Relaxed structures from a DFT study of Mo(N(CH3)2)4 adsorbed on Si-terminated tetragonal MoSi2(112) precovered with 4.8 H per nm²

They can include metastable forms and reference structures, such as a clean host or a free molecule. Learned potentials proposed many of the starting structures, and made any amorphous part.

A slab (C8H32Mo33N4Si80, net moment 0.2 μB), relaxed in rev-vdW-DF2 with the first 64 atoms held:
157
Lattice="12.8556 0 0 -0.0108 12.8556 0 0 0 30" pbc="T T F"
Si 0.033 0.033 6
Si 6.461 0.033 6
Si 3.244 3.247 6
Si 9.672 3.247 6
Si 0.028 6.461 6
Si 6.456 6.461 6
Si 3.239 9.675 6
Si 9.667 9.675 6
Si 4.03 0.817 6.673
Si 10.458 0.817 6.673
Si 0.814 4.031 6.673
Si 7.242 4.031 6.673
Si 4.025 7.245 6.673
Si 10.453 7.245 6.673
Si 0.808 10.459 6.673
Si 7.236 10.459 6.673
Mo 1.63 1.631 7.321
Mo 8.058 1.631 7.321
Mo 4.841 4.845 7.321
Mo 11.269 4.845 7.321
Mo 1.624 8.059 7.321
Mo 8.052 8.059 7.321
Mo 4.836 11.273 7.321
Mo 11.263 11.273 7.321
Si 5.657 2.445 7.968
Si 12.085 2.445 7.968
Si 2.44 5.659 7.968
Si 8.868 5.659 7.968
Si 5.652 8.873 7.968
Si 12.079 8.873 7.968
Si 2.435 12.087 7.968
Si 8.863 12.087 7.968
Si 0.015 0.015 8.641
Si 6.443 0.015 8.641
Si 3.226 3.229 8.641
Si 9.654 3.229 8.641
Si 0.01 6.443 8.641
Si 6.438 6.443 8.641
Si 3.221 9.657 8.641
Si 9.649 9.657 8.641
Mo 4.042 0.829 9.289
Mo 10.47 0.829 9.289
Mo 0.826 4.043 9.289
Mo 7.253 4.043 9.289
Mo 4.037 7.257 9.289
Mo 10.465 7.257 9.289
Mo 0.82 10.471 9.289
Mo 7.248 10.471 9.289
Si 1.642 1.643 9.937
Si 8.069 1.643 9.937
Si 4.853 4.857 9.937
Si 11.281 4.857 9.937
Si 1.636 8.071 9.937
Si 8.064 8.071 9.937
Si 4.847 11.285 9.937
Si 11.275 11.285 9.937
Si 5.639 2.427 10.609
Si 12.066 2.427 10.609
Si 2.422 5.641 10.609
Si 8.85 5.641 10.609
Si 5.633 8.855 10.609
Si 12.061 8.855 10.609
Si 2.417 12.069 10.609
Si 8.845 12.069 10.609
Mo 3.226 3.227 11.24
Mo 0.007 0.019 11.259
Mo 6.461 0.006 11.267
Mo 9.656 3.218 11.251
Mo 0.004 6.44 11.29
Mo 6.433 6.44 11.254
Mo 3.218 9.655 11.257
Mo 9.642 9.676 11.264
Si 4.024 0.815 11.863
Si 10.464 0.819 11.879
Si 0.811 4.033 11.871
Si 7.234 4.029 11.862
Si 4.013 7.247 11.87
Si 10.456 7.24 11.868
Si 0.814 10.449 11.873
Si 7.236 10.457 11.869
Si 1.63 1.625 12.733
Si 8.04 1.627 12.718
Si 11.255 4.848 12.732
Si 4.846 4.853 12.749
Si 8.047 8.061 12.742
Si 4.832 11.266 12.749
Si 11.269 11.266 12.727
Si 1.62 8.052 12.777
Mo 5.637 2.418 13.123
Mo 12.067 2.435 13.137
Mo 2.422 5.625 13.148
Mo 8.835 5.63 13.114
Mo 5.628 8.845 13.126
Mo 12.046 8.857 13.148
Mo 2.414 12.068 13.123
Mo 8.839 12.063 13.236
Si 0.029 0.057 13.841
Si 3.275 3.227 13.789
Si 9.645 3.25 13.808
Si 6.474 6.464 13.849
Si 9.656 9.673 13.845
Si 6.433 0.035 13.854
Si 0.016 6.479 13.925
Si 3.238 9.681 13.855
Si 10.278 7.292 14.446
Si 4.019 0.75 14.469
Si 10.406 0.868 14.49
Si 0.833 3.973 14.469
Si 7.205 3.99 14.465
Si 4.06 7.163 14.46
Si 7.136 10.416 14.489
Si 0.693 10.551 14.459
H 9.157 12.366 14.938
H 10.868 4.271 15.908
H 4.035 0.839 15.986
H 10.484 0.942 16
H 7.242 4.021 15.983
H 4.131 7.188 15.982
H 10.247 7.296 15.957
H 1.515 8.41 16.031
H 7.22 10.476 16
H 0.765 10.633 15.971
H 3.091 3.045 16.338
H 1.085 1.706 16.44
N 1.101 3.845 16.375
H 3.002 4.823 16.416
H 11.856 9.041 16.396
H 12.334 2.471 16.564
H 9.447 5.101 16.611
C 2.534 3.893 16.775
C 10.337 4.493 16.847
H 2.079 6.952 16.834
C 0.529 2.562 16.867
C 1.48 7.881 16.999
H 9.992 3.542 17.296
Mo 0.187 5.62 17.4
N 0.125 7.543 17.389
C 12.031 8.633 17.411
N 11.227 5.193 17.761
H 11.074 8.291 17.822
H 2.006 8.476 17.769
H 2.615 3.828 17.87
H 0.608 2.512 17.965
H 12.425 9.452 18.04
H 9.69 6.298 18.687
H 2.604 6.424 18.945
C 10.513 5.617 18.968
N 0.923 5.146 19.142
H 10.061 4.748 19.482
H 12.326 3.712 19.696
C 2.086 5.82 19.7
H 11.189 6.139 19.655
C 0.349 4.219 20.11
H 2.811 5.087 20.102
H 1.091 3.449 20.394
H 1.791 6.488 20.532
H 0.053 4.744 21.039

A slab (C8H32Mo33N4Si80), relaxed in rev-vdW-DF2 with the first 64 atoms held:
157
Lattice="12.8556 0 0 -0.0108 12.8556 0 0 0 30" pbc="T T F"
Si 0.033 0.033 6
Si 6.461 0.033 6
Si 3.244 3.247 6
Si 9.672 3.247 6
Si 0.028 6.461 6
Si 6.456 6.461 6
Si 3.239 9.675 6
Si 9.667 9.675 6
Si 4.03 0.817 6.673
Si 10.458 0.817 6.673
Si 0.814 4.031 6.673
Si 7.242 4.031 6.673
Si 4.025 7.245 6.673
Si 10.453 7.245 6.673
Si 0.808 10.459 6.673
Si 7.236 10.459 6.673
Mo 1.63 1.631 7.321
Mo 8.058 1.631 7.321
Mo 4.841 4.845 7.321
Mo 11.269 4.845 7.321
Mo 1.624 8.059 7.321
Mo 8.052 8.059 7.321
Mo 4.836 11.273 7.321
Mo 11.263 11.273 7.321
Si 5.657 2.445 7.968
Si 12.085 2.445 7.968
Si 2.44 5.659 7.968
Si 8.868 5.659 7.968
Si 5.652 8.873 7.968
Si 12.079 8.873 7.968
Si 2.435 12.087 7.968
Si 8.863 12.087 7.968
Si 0.015 0.015 8.641
Si 6.443 0.015 8.641
Si 3.226 3.229 8.641
Si 9.654 3.229 8.641
Si 0.01 6.443 8.641
Si 6.438 6.443 8.641
Si 3.221 9.657 8.641
Si 9.649 9.657 8.641
Mo 4.042 0.829 9.289
Mo 10.47 0.829 9.289
Mo 0.826 4.043 9.289
Mo 7.253 4.043 9.289
Mo 4.037 7.257 9.289
Mo 10.465 7.257 9.289
Mo 0.82 10.471 9.289
Mo 7.248 10.471 9.289
Si 1.642 1.643 9.937
Si 8.069 1.643 9.937
Si 4.853 4.857 9.937
Si 11.281 4.857 9.937
Si 1.636 8.071 9.937
Si 8.064 8.071 9.937
Si 4.847 11.285 9.937
Si 11.275 11.285 9.937
Si 5.639 2.427 10.609
Si 12.066 2.427 10.609
Si 2.422 5.641 10.609
Si 8.85 5.641 10.609
Si 5.633 8.855 10.609
Si 12.061 8.855 10.609
Si 2.417 12.069 10.609
Si 8.845 12.069 10.609
Mo 0.006 0.015 11.255
Mo 6.46 0.007 11.267
Mo 3.224 3.227 11.263
Mo 9.654 3.221 11.255
Mo 0.009 6.441 11.259
Mo 6.435 6.439 11.256
Mo 3.217 9.654 11.257
Mo 9.641 9.673 11.267
Si 4.025 0.817 11.87
Si 10.458 0.816 11.873
Si 0.813 4.031 11.856
Si 7.236 4.033 11.868
Si 4.021 7.239 11.868
Si 10.453 7.239 11.87
Si 0.809 10.453 11.868
Si 7.236 10.458 11.869
Si 1.628 1.623 12.733
Si 8.045 1.634 12.732
Si 11.264 4.845 12.732
Si 8.045 8.055 12.746
Si 4.833 11.266 12.747
Si 11.266 11.262 12.733
Si 4.839 4.847 12.764
Si 1.625 8.059 12.761
Mo 5.638 2.419 13.133
Mo 12.065 2.425 13.118
Mo 8.846 5.635 13.129
Mo 5.626 8.847 13.122
Mo 12.053 8.854 13.13
Mo 2.41 12.063 13.129
Mo 2.414 5.633 13.153
Mo 8.837 12.06 13.235
Si 0.032 0.035 13.833
Si 9.666 3.252 13.83
Si 0.01 6.475 13.842
Si 6.439 0.031 13.853
Si 3.259 3.224 13.851
Si 6.464 6.465 13.855
Si 9.665 9.649 13.851
Si 3.237 9.691 13.854
Si 0.795 3.998 14.415
Si 3.985 7.241 14.447
Si 4.033 0.728 14.475
Si 10.433 0.829 14.48
Si 7.246 3.977 14.468
Si 10.376 7.243 14.481
Si 7.169 10.386 14.486
Si 0.721 10.487 14.467
H 9.154 12.351 14.938
H 11.315 3.892 15.924
H 4.072 0.786 15.995
H 10.516 0.909 15.988
H 7.313 3.996 15.983
H 4.068 7.293 15.954
H 10.455 7.281 16.001
H 0.738 10.537 15.984
H 7.235 10.451 15.996
H 12.717 1.827 16.238
H 1.634 2.007 16.413
H 4.854 3.569 16.375
N 0.547 3.847 16.372
H 4.355 5.279 16.537
H 1.822 8.37 16.462
H 11.945 5.393 16.636
C 0.66 2.401 16.737
C 12.014 4.294 16.681
H 0.438 7.279 16.656
C 4.555 4.354 17.093
C 1.277 7.747 17.196
H 11.709 3.925 17.672
H 0.547 2.28 17.829
H 5.405 4.526 17.779
Mo 1.712 4.873 17.829
N 2.163 6.737 17.753
H 3.956 1.907 17.874
N 3.373 3.941 17.851
H 3.815 8.034 18
H 0.873 8.417 17.979
C 3.614 2.692 18.572
C 3.211 7.32 18.589
H 12.07 5.879 18.938
H 3.881 6.538 18.972
H 2.699 2.343 19.069
H 4.402 2.832 19.335
H 2.775 7.866 19.447
N 0.894 4.748 19.59
C 12.519 5.49 19.863
H 11.767 4.844 20.353
H 12.713 6.351 20.53
H 2.544 3.937 20.636
C 1.582 4.423 20.834
H 0.968 3.737 21.448
H 1.768 5.33 21.441

A slab (C8H32Mo33N4Si80, net moment 0.2 μB), relaxed in rev-vdW-DF2 with the first 64 atoms held:
157
Lattice="12.8556 0 0 -0.0108 12.8556 0 0 0 30" pbc="T T F"
Si 0.033 0.033 6
Si 6.461 0.033 6
Si 3.244 3.247 6
Si 9.672 3.247 6
Si 0.028 6.461 6
Si 6.456 6.461 6
Si 3.239 9.675 6
Si 9.667 9.675 6
Si 4.03 0.817 6.673
Si 10.458 0.817 6.673
Si 0.814 4.031 6.673
Si 7.242 4.031 6.673
Si 4.025 7.245 6.673
Si 10.453 7.245 6.673
Si 0.808 10.459 6.673
Si 7.236 10.459 6.673
Mo 1.63 1.631 7.321
Mo 8.058 1.631 7.321
Mo 4.841 4.845 7.321
Mo 11.269 4.845 7.321
Mo 1.624 8.059 7.321
Mo 8.052 8.059 7.321
Mo 4.836 11.273 7.321
Mo 11.263 11.273 7.321
Si 5.657 2.445 7.968
Si 12.085 2.445 7.968
Si 2.44 5.659 7.968
Si 8.868 5.659 7.968
Si 5.652 8.873 7.968
Si 12.079 8.873 7.968
Si 2.435 12.087 7.968
Si 8.863 12.087 7.968
Si 0.015 0.015 8.641
Si 6.443 0.015 8.641
Si 3.226 3.229 8.641
Si 9.654 3.229 8.641
Si 0.01 6.443 8.641
Si 6.438 6.443 8.641
Si 3.221 9.657 8.641
Si 9.649 9.657 8.641
Mo 4.042 0.829 9.289
Mo 10.47 0.829 9.289
Mo 0.826 4.043 9.289
Mo 7.253 4.043 9.289
Mo 4.037 7.257 9.289
Mo 10.465 7.257 9.289
Mo 0.82 10.471 9.289
Mo 7.248 10.471 9.289
Si 1.642 1.643 9.937
Si 8.069 1.643 9.937
Si 4.853 4.857 9.937
Si 11.281 4.857 9.937
Si 1.636 8.071 9.937
Si 8.064 8.071 9.937
Si 4.847 11.285 9.937
Si 11.275 11.285 9.937
Si 5.639 2.427 10.609
Si 12.066 2.427 10.609
Si 2.422 5.641 10.609
Si 8.85 5.641 10.609
Si 5.633 8.855 10.609
Si 12.061 8.855 10.609
Si 2.417 12.069 10.609
Si 8.845 12.069 10.609
Mo 0.007 0.015 11.255
Mo 6.459 0.007 11.267
Mo 3.224 3.227 11.263
Mo 9.653 3.221 11.255
Mo 0.009 6.441 11.259
Mo 6.435 6.439 11.256
Mo 3.217 9.654 11.257
Mo 9.641 9.673 11.267
Si 4.025 0.817 11.87
Si 10.458 0.815 11.873
Si 0.813 4.032 11.855
Si 7.236 4.033 11.868
Si 4.021 7.239 11.868
Si 10.453 7.239 11.87
Si 0.809 10.453 11.868
Si 7.235 10.458 11.869
Si 1.628 1.623 12.733
Si 8.045 1.634 12.732
Si 11.263 4.845 12.732
Si 8.045 8.055 12.746
Si 4.833 11.266 12.747
Si 11.266 11.262 12.734
Si 4.839 4.847 12.764
Si 1.625 8.059 12.761
Mo 5.638 2.419 13.133
Mo 12.065 2.425 13.117
Mo 8.846 5.635 13.129
Mo 5.626 8.847 13.123
Mo 12.053 8.854 13.13
Mo 2.41 12.063 13.129
Mo 2.414 5.633 13.153
Mo 8.837 12.06 13.235
Si 0.032 0.035 13.833
Si 9.665 3.252 13.83
Si 0.009 6.475 13.842
Si 6.439 0.032 13.853
Si 3.259 3.224 13.851
Si 6.463 6.465 13.855
Si 9.665 9.65 13.851
Si 3.237 9.691 13.854
Si 0.795 3.996 14.414
Si 3.984 7.241 14.447
Si 4.033 0.727 14.476
Si 10.428 0.835 14.48
Si 7.243 3.98 14.468
Si 10.375 7.244 14.481
Si 7.168 10.387 14.486
Si 0.72 10.487 14.467
H 9.15 12.357 14.938
H 11.313 3.882 15.921
H 4.071 0.786 15.995
H 10.513 0.913 15.989
H 7.31 3.999 15.984
H 4.067 7.293 15.955
H 10.454 7.281 16.001
H 0.739 10.537 15.984
H 7.233 10.452 15.997
H 12.719 1.824 16.237
H 1.634 2.007 16.415
H 4.848 3.57 16.377
N 0.544 3.845 16.372
H 4.353 5.28 16.544
H 1.829 8.365 16.462
H 11.937 5.387 16.63
H 0.442 7.276 16.649
C 0.66 2.399 16.737
C 12.01 4.289 16.679
C 4.551 4.353 17.097
C 1.279 7.743 17.193
H 11.705 3.922 17.67
H 0.544 2.278 17.829
H 5.402 4.519 17.784
Mo 1.708 4.87 17.831
N 2.16 6.734 17.758
H 3.95 1.906 17.874
N 3.369 3.939 17.854
H 3.814 8.026 18.007
H 0.869 8.415 17.972
C 3.608 2.689 18.574
C 3.206 7.317 18.596
H 12.07 5.885 18.93
H 3.872 6.534 18.986
H 2.692 2.339 19.068
H 4.395 2.827 19.338
H 2.767 7.868 19.45
N 0.883 4.741 19.589
C 12.509 5.486 19.856
H 11.749 4.84 20.334
H 12.7 6.341 20.532
H 2.521 3.916 20.642
C 1.56 4.405 20.836
H 0.938 3.719 21.442
H 1.746 5.308 21.45

A slab (C8H32Mo33N4Si80), relaxed in rev-vdW-DF2 with the first 64 atoms held:
157
Lattice="12.8556 0 0 -0.0108 12.8556 0 0 0 30" pbc="T T F"
Si 0.033 0.033 6
Si 6.461 0.033 6
Si 3.244 3.247 6
Si 9.672 3.247 6
Si 0.028 6.461 6
Si 6.456 6.461 6
Si 3.239 9.675 6
Si 9.667 9.675 6
Si 4.03 0.817 6.673
Si 10.458 0.817 6.673
Si 0.814 4.031 6.673
Si 7.242 4.031 6.673
Si 4.025 7.245 6.673
Si 10.453 7.245 6.673
Si 0.808 10.459 6.673
Si 7.236 10.459 6.673
Mo 1.63 1.631 7.321
Mo 8.058 1.631 7.321
Mo 4.841 4.845 7.321
Mo 11.269 4.845 7.321
Mo 1.624 8.059 7.321
Mo 8.052 8.059 7.321
Mo 4.836 11.273 7.321
Mo 11.263 11.273 7.321
Si 5.657 2.445 7.968
Si 12.085 2.445 7.968
Si 2.44 5.659 7.968
Si 8.868 5.659 7.968
Si 5.652 8.873 7.968
Si 12.079 8.873 7.968
Si 2.435 12.087 7.968
Si 8.863 12.087 7.968
Si 0.015 0.015 8.641
Si 6.443 0.015 8.641
Si 3.226 3.229 8.641
Si 9.654 3.229 8.641
Si 0.01 6.443 8.641
Si 6.438 6.443 8.641
Si 3.221 9.657 8.641
Si 9.649 9.657 8.641
Mo 4.042 0.829 9.289
Mo 10.47 0.829 9.289
Mo 0.826 4.043 9.289
Mo 7.253 4.043 9.289
Mo 4.037 7.257 9.289
Mo 10.465 7.257 9.289
Mo 0.82 10.471 9.289
Mo 7.248 10.471 9.289
Si 1.642 1.643 9.937
Si 8.069 1.643 9.937
Si 4.853 4.857 9.937
Si 11.281 4.857 9.937
Si 1.636 8.071 9.937
Si 8.064 8.071 9.937
Si 4.847 11.285 9.937
Si 11.275 11.285 9.937
Si 5.639 2.427 10.609
Si 12.066 2.427 10.609
Si 2.422 5.641 10.609
Si 8.85 5.641 10.609
Si 5.633 8.855 10.609
Si 12.061 8.855 10.609
Si 2.417 12.069 10.609
Si 8.845 12.069 10.609
Mo 3.226 3.228 11.24
Mo 0.006 0.019 11.259
Mo 6.461 0.006 11.267
Mo 9.656 3.218 11.251
Mo 0.004 6.44 11.29
Mo 6.433 6.44 11.254
Mo 3.218 9.654 11.257
Mo 9.642 9.675 11.264
Si 4.024 0.815 11.863
Si 10.463 0.819 11.879
Si 0.811 4.033 11.871
Si 7.234 4.029 11.862
Si 4.013 7.247 11.87
Si 10.456 7.24 11.868
Si 0.814 10.449 11.872
Si 7.236 10.457 11.869
Si 1.63 1.625 12.733
Si 8.04 1.627 12.719
Si 11.255 4.847 12.732
Si 8.048 8.06 12.741
Si 11.269 11.265 12.727
Si 4.846 4.853 12.75
Si 1.62 8.052 12.777
Si 4.832 11.265 12.75
Mo 5.637 2.418 13.123
Mo 12.067 2.435 13.137
Mo 2.422 5.625 13.148
Mo 8.835 5.63 13.114
Mo 5.629 8.845 13.126
Mo 12.046 8.857 13.148
Mo 2.414 12.068 13.123
Mo 8.839 12.063 13.236
Si 0.03 0.056 13.841
Si 3.276 3.226 13.789
Si 9.646 3.249 13.809
Si 6.476 6.464 13.849
Si 9.656 9.671 13.845
Si 6.434 0.034 13.853
Si 0.016 6.479 13.924
Si 3.239 9.681 13.855
Si 10.284 7.287 14.446
Si 4.023 0.746 14.469
Si 10.411 0.863 14.49
Si 0.835 3.97 14.47
Si 7.209 3.987 14.465
Si 4.063 7.161 14.46
Si 7.144 10.409 14.489
Si 0.697 10.548 14.459
H 9.157 12.366 14.938
H 10.873 4.271 15.91
H 4.038 0.836 15.986
H 10.488 0.937 16
H 7.244 4.019 15.983
H 4.134 7.185 15.982
H 10.252 7.293 15.957
H 1.52 8.413 16.035
H 7.226 10.47 16
H 0.768 10.632 15.971
H 3.092 3.036 16.338
H 1.083 1.702 16.44
N 1.103 3.842 16.374
H 3.007 4.815 16.415
H 11.859 9.041 16.392
H 12.334 2.471 16.563
H 9.453 5.1 16.616
C 2.536 3.886 16.773
C 10.344 4.493 16.849
H 2.08 6.951 16.833
C 0.529 2.56 16.866
C 1.483 7.882 17.001
H 10.001 3.54 17.299
Mo 0.196 5.622 17.401
N 0.127 7.545 17.39
C 12.033 8.634 17.407
N 11.236 5.192 17.762
H 11.076 8.291 17.818
H 2.01 8.472 17.773
H 2.617 3.821 17.869
H 0.607 2.511 17.964
H 12.425 9.455 18.036
H 9.7 6.298 18.689
H 2.614 6.427 18.943
C 10.522 5.615 18.969
N 0.933 5.148 19.142
H 10.069 4.747 19.482
H 12.337 3.714 19.698
C 2.098 5.822 19.698
H 11.199 6.137 19.656
C 0.361 4.221 20.11
H 2.823 5.089 20.099
H 1.104 3.451 20.393
H 1.804 6.49 20.532
H 0.066 4.747 21.04

A slab (C8H32Mo33N4Si80, net moment 0.6 μB), relaxed in rev-vdW-DF2 with the first 64 atoms held:
157
Lattice="12.8556 0 0 -0.0108 12.8556 0 0 0 30" pbc="T T F"
Si 0.033 0.033 6
Si 6.461 0.033 6
Si 3.244 3.247 6
Si 9.672 3.247 6
Si 0.028 6.461 6
Si 6.456 6.461 6
Si 3.239 9.675 6
Si 9.667 9.675 6
Si 4.03 0.817 6.673
Si 10.458 0.817 6.673
Si 0.814 4.031 6.673
Si 7.242 4.031 6.673
Si 4.025 7.245 6.673
Si 10.453 7.245 6.673
Si 0.808 10.459 6.673
Si 7.236 10.459 6.673
Mo 1.63 1.631 7.321
Mo 8.058 1.631 7.321
Mo 4.841 4.845 7.321
Mo 11.269 4.845 7.321
Mo 1.624 8.059 7.321
Mo 8.052 8.059 7.321
Mo 4.836 11.273 7.321
Mo 11.263 11.273 7.321
Si 5.657 2.445 7.968
Si 12.085 2.445 7.968
Si 2.44 5.659 7.968
Si 8.868 5.659 7.968
Si 5.652 8.873 7.968
Si 12.079 8.873 7.968
Si 2.435 12.087 7.968
Si 8.863 12.087 7.968
Si 0.015 0.015 8.641
Si 6.443 0.015 8.641
Si 3.226 3.229 8.641
Si 9.654 3.229 8.641
Si 0.01 6.443 8.641
Si 6.438 6.443 8.641
Si 3.221 9.657 8.641
Si 9.649 9.657 8.641
Mo 4.042 0.829 9.289
Mo 10.47 0.829 9.289
Mo 0.826 4.043 9.289
Mo 7.253 4.043 9.289
Mo 4.037 7.257 9.289
Mo 10.465 7.257 9.289
Mo 0.82 10.471 9.289
Mo 7.248 10.471 9.289
Si 1.642 1.643 9.937
Si 8.069 1.643 9.937
Si 4.853 4.857 9.937
Si 11.281 4.857 9.937
Si 1.636 8.071 9.937
Si 8.064 8.071 9.937
Si 4.847 11.285 9.937
Si 11.275 11.285 9.937
Si 5.639 2.427 10.609
Si 12.066 2.427 10.609
Si 2.422 5.641 10.609
Si 8.85 5.641 10.609
Si 5.633 8.855 10.609
Si 12.061 8.855 10.609
Si 2.417 12.069 10.609
Si 8.845 12.069 10.609
Mo 0.014 0.016 11.246
Mo 6.45 0.01 11.26
Mo 3.22 3.226 11.259
Mo 9.651 3.246 11.256
Mo 0 6.438 11.261
Mo 6.456 6.435 11.266
Mo 3.22 9.653 11.257
Mo 9.646 9.658 11.264
Si 10.454 0.814 11.842
Si 4.022 0.814 11.868
Si 0.813 4.027 11.865
Si 7.231 4.037 11.87
Si 4.017 7.243 11.873
Si 10.454 7.24 11.876
Si 0.813 10.453 11.868
Si 7.233 10.457 11.867
Si 8.041 1.629 12.724
Si 11.277 4.838 12.745
Si 8.043 8.066 12.748
Si 11.272 11.251 12.72
Si 1.634 1.632 12.761
Si 4.84 4.84 12.767
Si 1.626 8.052 12.755
Si 4.835 11.271 12.757
Mo 5.628 2.412 13.127
Mo 2.416 5.632 13.128
Mo 5.629 8.848 13.13
Mo 12.061 8.851 13.121
Mo 2.416 12.06 13.127
Mo 12.052 2.412 13.155
Mo 8.841 5.635 13.23
Mo 8.834 12.059 13.172
Si 9.657 3.225 13.819
Si 0.066 12.839 13.818
Si 6.454 0.031 13.855
Si 3.257 3.244 13.858
Si 0.032 6.462 13.854
Si 6.448 6.454 13.854
Si 3.258 9.665 13.853
Si 9.666 9.671 13.852
Si 10.491 0.731 14.29
Si 4.023 0.748 14.474
Si 7.287 3.834 14.483
Si 0.788 4.018 14.463
Si 4.062 7.125 14.484
Si 10.424 7.26 14.489
Si 0.822 10.374 14.473
Si 7.196 10.402 14.483
H 9.176 5.878 14.936
H 4.064 0.79 15.991
H 7.353 3.899 15.996
H 0.786 4.023 15.984
H 4.084 7.186 15.997
H 10.49 7.329 15.996
H 7.259 10.45 15.998
H 0.821 10.45 15.989
H 0.059 0.534 16.461
H 10.2 3.256 16.472
H 8.464 0.535 16.559
H 1.431 1.674 16.568
H 11.325 4.638 16.597
H 10.216 11.627 16.572
C 0.891 0.866 17.098
C 10.525 4.08 17.122
H 1.587 0.017 17.227
H 9.668 4.764 17.266
C 8.785 0.818 17.579
C 10.496 11.957 17.59
H 8.588 1.892 17.714
H 11.57 11.764 17.729
N 10.211 0.527 17.754
H 8.171 0.245 18.299
H 9.924 11.346 18.314
N 0.384 1.313 18.39
N 10.984 3.561 18.404
Mo 11.382 1.701 18.748
H 1.999 2.639 18.778
H 12.302 5.179 18.804
C 1.451 1.807 19.257
C 11.476 4.62 19.281
H 2.179 1.001 19.463
H 10.666 5.341 19.499
H 1.043 2.158 20.215
H 11.834 4.203 20.233
N 11.102 1.413 20.648
H 9.546 2.83 20.802
H 12.525 12.727 20.796
C 11.719 0.313 21.381
C 9.997 2.015 21.385
H 9.209 1.273 21.616
H 10.975 12.373 21.614
H 12.133 0.674 22.342
H 10.354 2.431 22.346

A slab (C8H32Mo33N4Si80), relaxed in rev-vdW-DF2 with the first 64 atoms held:
157
Lattice="12.8556 0 0 -0.0108 12.8556 0 0 0 30" pbc="T T F"
Si 0.033 0.033 6
Si 6.461 0.033 6
Si 3.244 3.247 6
Si 9.672 3.247 6
Si 0.028 6.461 6
Si 6.456 6.461 6
Si 3.239 9.675 6
Si 9.667 9.675 6
Si 4.03 0.817 6.673
Si 10.458 0.817 6.673
Si 0.814 4.031 6.673
Si 7.242 4.031 6.673
Si 4.025 7.245 6.673
Si 10.453 7.245 6.673
Si 0.808 10.459 6.673
Si 7.236 10.459 6.673
Mo 1.63 1.631 7.321
Mo 8.058 1.631 7.321
Mo 4.841 4.845 7.321
Mo 11.269 4.845 7.321
Mo 1.624 8.059 7.321
Mo 8.052 8.059 7.321
Mo 4.836 11.273 7.321
Mo 11.263 11.273 7.321
Si 5.657 2.445 7.968
Si 12.085 2.445 7.968
Si 2.44 5.659 7.968
Si 8.868 5.659 7.968
Si 5.652 8.873 7.968
Si 12.079 8.873 7.968
Si 2.435 12.087 7.968
Si 8.863 12.087 7.968
Si 0.015 0.015 8.641
Si 6.443 0.015 8.641
Si 3.226 3.229 8.641
Si 9.654 3.229 8.641
Si 0.01 6.443 8.641
Si 6.438 6.443 8.641
Si 3.221 9.657 8.641
Si 9.649 9.657 8.641
Mo 4.042 0.829 9.289
Mo 10.47 0.829 9.289
Mo 0.826 4.043 9.289
Mo 7.253 4.043 9.289
Mo 4.037 7.257 9.289
Mo 10.465 7.257 9.289
Mo 0.82 10.471 9.289
Mo 7.248 10.471 9.289
Si 1.642 1.643 9.937
Si 8.069 1.643 9.937
Si 4.853 4.857 9.937
Si 11.281 4.857 9.937
Si 1.636 8.071 9.937
Si 8.064 8.071 9.937
Si 4.847 11.285 9.937
Si 11.275 11.285 9.937
Si 5.639 2.427 10.609
Si 12.066 2.427 10.609
Si 2.422 5.641 10.609
Si 8.85 5.641 10.609
Si 5.633 8.855 10.609
Si 12.061 8.855 10.609
Si 2.417 12.069 10.609
Si 8.845 12.069 10.609
Mo 3.226 9.656 11.246
Mo 0.014 0.017 11.257
Mo 6.463 0.003 11.271
Mo 9.661 3.24 11.267
Mo 3.221 3.25 11.286
Mo 6.439 6.438 11.259
Mo 0.035 6.451 11.322
Mo 9.635 9.658 11.324
Si 0.818 4.042 11.845
Si 4.033 0.816 11.86
Si 10.45 0.817 11.867
Si 7.233 4.023 11.857
Si 4.024 7.242 11.862
Si 10.413 7.282 11.866
Si 7.249 10.443 11.897
Si 0.816 10.466 11.863
Si 7.984 8 12.625
Si 1.632 1.612 12.699
Si 8.063 1.642 12.741
Si 4.866 4.835 12.727
Si 11.304 4.782 12.663
Si 1.64 8.084 12.689
Si 4.831 11.275 12.696
Si 11.308 11.323 12.659
Mo 5.632 2.411 13.121
Mo 12.06 2.404 13.108
Mo 5.612 8.852 13.126
Mo 2.426 12.072 13.126
Mo 8.816 5.592 13.159
Mo 12.057 8.866 13.188
Mo 8.839 12.06 13.232
Mo 2.444 5.615 13.293
Si 6.44 0.087 13.85
Si 3.239 9.688 13.813
Si 0.059 0.011 13.868
Si 3.3 3.196 13.88
Si 9.697 3.215 13.862
Si 6.475 6.442 13.859
Si 9.703 9.786 13.866
Si 0.218 6.548 14.052
Si 10.72 6.713 14.207
Si 0.879 3.734 14.374
Si 4.097 7.166 14.443
Si 3.998 0.738 14.484
Si 10.492 0.761 14.483
Si 7.289 3.852 14.466
Si 0.861 10.377 14.454
Si 6.858 10.637 14.493
H 11.247 9.458 14.71
H 8.937 8.822 14.767
H 9.15 12.279 14.943
H 4.077 0.789 16.003
H 10.563 0.833 15.989
H 7.364 3.918 15.981
H 4.912 4.289 15.98
H 0.856 10.404 15.97
H 7.02 10.623 16.003
Mo 2.237 5.58 16.102
N 0.789 3.857 16.224
H 11.805 4.937 16.172
N 3.91 7.295 16.274
H 0.597 1.739 16.365
H 2.411 8.809 16.415
H 4.098 9.42 16.367
H 12.277 6.956 16.455
H 2.267 2.343 16.565
H 11.649 3.216 16.6
H 5.682 6.14 16.59
C 12.275 4.115 16.726
C 3.438 8.616 16.746
C 1.215 2.549 16.794
H 4.504 2.833 16.913
H 5.849 7.878 16.922
C 4.594 3.936 16.971
C 5.167 7.012 17.003
H 0.036 8.377 17.327
N 3.335 4.545 17.363
C 12.803 7.273 17.361
N 1.258 6.647 17.462
H 5.39 4.161 17.706
H 12.327 4.377 17.795
H 3.472 8.651 17.843
H 1.065 2.555 17.883
H 4.951 6.829 18.069
H 12.181 7.017 18.242
C 2.992 4.129 18.718
H 3.111 3.038 18.84
C 1.813 7.008 18.768
H 2.862 6.713 18.86
H 1.963 4.404 18.974
H 1.73 8.095 18.951
H 3.676 4.607 19.445
H 1.234 6.51 19.57
